First-principles data

Formula; Space group; Functional; Rh3Co2–Ir3Co2 mixing energy (I4/mmm endmembers as reference) [meV per atom]; Hill-averaged Poisson ratio; Longitudinal wave velocity of the polycrystalline aggregate [km s⁻¹]; Transverse acoustic velocity vT in polycrystalline form [km s⁻¹]; Debye temperature derived from elastic moduli [K]
orthorhombic Ir2RhCo2; Cmcm, orthorhombic; GGA-PBEsol; -8.821; 0.249; 5.830; 3.372; 480.8